crystal  symmetry  theory  bulk modulus K [GPa]
triclinic ordered Hf0.875Zr0.125O2  P1, No. 1  r²SCAN  220
cubic CoSi26C27  F-43m, No. 216  r²SCAN  224